Simulation summary

With DFT (LDA), we obtain for a neutral sodium vacancy (V_{Na}) (site 1 of 2) in Na2MnSnSe4 in No. 81 (32-atom host supercell) a net spin moment of the cell of 1 μB and a largest spin moment on one atom of 4.629 μB.

Calculations on the (1 0 0) surface plane of BaLaFeO4 in No. 107 (3.8 Å thick layer) with DFT-PBEsol yield a surface energy of 0.8 J/m².